DFT results

Compound & Space group & Case & Method & Remark & Formation energy [eV] \\
\hline
BaSrNb2O6 & Fm-3m & neutral O vacancy, 30-atom cell, from the pure elements & DFT (PBE) & - & 6.17 \\
Ti3NbCo8 & P-4m2, No. 115 & neutral titanium vacancy (next to 12 Co, 2 Nb and 2 Ti), pure-element reservoirs, 24-atom supercell & rev-vdW-DF2 & doubtful: it includes the strain energy of another functional's geometry & 2.70 \\
η2-AlCu & C2/m, No. 12 & neutral copper vacancy (site 2 of 3), copper-rich, 30 atoms/cell & DFT (r2SCAN) & - & 1.05 \\
IrPtSi2 & Cm, No. 8 & neutral iridium vacancy (site 3 of 3), pure-element reservoirs, 32-atom supercell & DFT (PBEsol) & - & 2.63 \\
HfPtS2Se2 & Pm, No. 6 & neutral sulfur vacancy (next to 1 Hf and 2 Pt), pure-element reservoirs, 24-atom supercell & rev-vdW-DF2 & - & 1.83 \\
Ta2AgAl5 & P4/mmm, No. 123 & neutral silver vacancy, pure-element reservoirs, 32-atom supercell & DFT (PBE) & - & 0.69 \\
NaInSe2 & R-3m, No. 166 & neutral copper in an interstitial position, pure-element reservoirs, 28-atom supercell & PET-OMat-S (machine-learned potential) & - & 0.75 \\
NiSi2 & I4/mcm, No. 140 & neutral nickel-on-silicon antisite, (001) biaxial strain ε = +0.8%, 24-atom cell, Si-rich limit & DFT (PBEsol) & - & 0.61 \\
2H-WS2 & P6_3/mmc, No. 194 & neutral tungsten vacancy, tungsten-rich, 24 atoms/cell & rev-vdW-DF2 & - & 6.21 \\
MoTiSe2Te2 & P3m1 & neutral Te-on-Se antisite (next to 3 Mo), 24-atom cell, from the pure elements & rev-vdW-DF2 & - & 0.51 \\
wurtzite CdS & - & neutral fluorine in an interstitial position, cadmium-rich, 36 atoms/cell & DFT (PBEsol) & - & -1.22 \\
ScNbH2 & Pmmm, No. 47 & neutral niobium vacancy, pure-element reservoirs, 32-atom supercell & DFT (PBE) & - & 2.13 \\
RuNi3Si8 & Cmmm, No. 65 & neutral silicon vacancy (next to 2 Ni, 2 Ru and 6 Si), pure-element reservoirs, 24-atom supercell & SevenNet-l3i5 (machine-learned potential) & doubtful: it relaxed to a cell whose proportions differ from the given one's by over 8% & 1.11 \\
MgCu2ZrC2 & P4/mmm, No. 123 & neutral magnesium-on-zirconium antisite, pure-element reservoirs, 24-atom supercell & RPBE & doubtful: it includes the strain energy of another functional's geometry & 2.16 \\
hcp Ag & P6_3/mmc, No. 194 & neutral silver interstitial, biaxially strained by -0.75% in the (0001) plane, supercell of 36 atoms, pure-element chemical potentials & DFT (PBE) & doubtful & 3.54 \\
CdZn5Te6 & P1, No. 1 & neutral tellurium vacancy (site 3 of 6), pure-element reservoirs, 24-atom supercell & DFT (r2SCAN) & - & 3.45 \\